{"formula": "Al2Mn2V3", "sg": "R-3m", "xc": "r²SCAN", "largest spin moment within a sphere [μB]": 2.79}
{"formula": "LiO3RbZn2", "sg": "P42/mnm", "xc": "r2SCAN with spin–orbit coupling", "valence spin splitting [meV]": 0.00, "valence spin splitting coefficient α [eV Å]": 0.00, "conduction spin splitting [meV]": 0.00, "conduction spin splitting coefficient α [eV Å]": 0.00}
{"formula": "Pb2HIO6", "sg": "P1", "xc": "r2SCAN with spin–orbit coupling", "valence spin splitting [meV]": 2, "valence spin splitting coefficient α [eV Å]": 0.21, "conduction spin splitting [meV]": 0.00}
{"formula": "Ag2Ca3Pt", "sg": "Cmmm", "xc": "r²SCAN", "elastic constant (C11) [GPa]": 82.2, "elastic constant (C12) [GPa]": 31.9, "elastic constant (C13) [GPa]": 37.3, "elastic constant (C22) [GPa]": 81.6, "elastic constant (C23) [GPa]": 37.0, "elastic constant (C33) [GPa]": 67.3}
{"formula": "AlBaGe", "sg": "P213", "xc": "r²SCAN", "mean Bader charge (Ba) [e]": 1.21, "mean Bader charge (Al) [e]": 0.88, "mean Bader charge (Ge) [e]": -2.09}
{"formula": "As2BaSr", "sg": "P-62m", "xc": "r2SCAN+rVV10", "electrons per atom (filled shells, Ba 5p)": 6.0, "band centre from the valence band top (filled shells, Ba 5p) [eV]": -12.97, "electrons per atom (filled shells, As 4s)": 1.8, "band centre from the valence band top (filled shells, As 4s) [eV]": -9.65, "electrons per atom (filled shells, As 4p)": 4.5, "band centre from the valence band top (filled shells, As 4p) [eV]": -1.64}
{"formula": "BiO8RuSc2", "sg": "Cmmm", "xc": "r2SCAN shifted to the HSE06 gap", "refractive index at 589 nm (along a)": 3.08, "refractive index at 589 nm (along b)": 2.45, "refractive index at 589 nm (along c)": 3.35}
{"formula": "AcNbO4", "sg": "I41/a", "xc": "r²SCAN", "hole mass (in the ab plane) [m_e]": 2.6, "hole mass (along c) [m_e]": 8.5}
{"formula": "Ca2Ga3Pd4", "sg": "Cmce", "xc": "r²SCAN", "states at the Fermi level [per eV per atom]": 0.38}
{"formula": "AsNbRu", "sg": "P-62m", "xc": "r²SCAN", "states at the Fermi level per eV per atom of its element (Nb 4d)": 1.29, "states at the Fermi level per eV per atom of its element (Ru 4d)": 0.73, "states at the Fermi level per eV per atom of its element (As 4s)": 0.031, "states at the Fermi level per eV per atom of its element (As 4p)": 0.079}
{"formula": "Y7PdS5", "sg": "Cmcm", "xc": "r²SCAN", "volume [Å³/atom]": 22.6}
{"formula": "AuGe13PSi17", "sg": "P1", "xc": "r²SCAN", "plasma frequency [eV]": 1.00, "rms Fermi velocity [×10⁵ m/s]": 2.65, "resistivity times mean free path [×10⁻¹⁶ Ω m²]": 152, "lowest plasma frequency [eV]": 0.51, "highest plasma frequency [eV]": 1.47, "resistivity times mean free path along best axis [×10⁻¹⁶ Ω m²]": 77.8}